Compound & Symmetry & System & Method & net spin moment [μ_B/atom] \\
\hline
Fe (iron) & Fm-3m & (001)-oriented surface, d_slab = 3.4 Å & DFT-PBEsol & 2.64 \\